First-principles data

Formula & Space group & Functional & Result \\
\hline
CrZrAs₂ & P-3m1 & DFT (r2SCAN) & shear modulus 70.3 GPa; Young's modulus 173 GPa; Poisson ratio 0.23; density 6.48 g/cm³; hydrostatic bulk modulus 106 GPa; universal anisotropy index 0.53 \\
V₈Nb₃Sb & P3m1 & DFT (r2SCAN) & absorption of a small sphere in water (400 to 700 nm) 9.9 μm²/μm³; absorption of a small sphere in water (700 to 1350 nm) 3.4 μm²/μm³ \\
lithium zirconium phosphate (LiZr₂(PO₄)₃) & P2₁/c & DFT (r2SCAN) & electron mass (at 9° from the normal to the ab plane) 9.2 m_e; electron mass (along b) 22 m_e; electron mass (at 9° from a) 40 m_e \\
PuBiSr₂O₆ & C2/m & r²SCAN+U & mean Bader charge (Sr) 1.63 e; mean Bader charge (Bi) 1.96 e; mean Bader charge (Pu) 2.54 e; mean Bader charge (O) -1.29 e \\
NiIr2Zn5 & I4/mmm & DFT (r2SCAN) & plasma frequency 4.38 eV; rms Fermi velocity 5.74 ×10⁵ m/s; resistivity times mean free path 16.0 ×10⁻¹⁶ Ω m²; lowest plasma frequency 3.72 eV; highest plasma frequency 4.67 eV; resistivity times mean free path along best axis 14.0 ×10⁻¹⁶ Ω m² \\
In₄AuMg₅ & P4/mmm & DFT (r2SCAN) & volume 21.7 Å³/atom \\
Y₃BSe₆ & Cmc2₁ & r²SCAN+rVV10 & field gradient Vzz (B) 0.155 ×10²¹ V/m²; field gradient's asymmetry (B) 0.69; quadrupole coupling size (B) 0.152 MHz; highest NQR line (B) 0.082 MHz \\
La3MgO & Cmmm & r²SCAN+rVV10 & bulk modulus 51 GPa \\